1. gaseous [Cd(NMe2)2]2: PBE0-D3(BJ) shortest centre–ligand Cd–N bond length 2.027 Å, longest Cd–N coordination distance at the Cd center 2.304 Å, intrinsic atomic orbital charge on the central Cd 1.34 e, atoms-in-molecules (AIM) charge of the central Cd atom 1.05 e, distance between the two central atoms 3.235 Å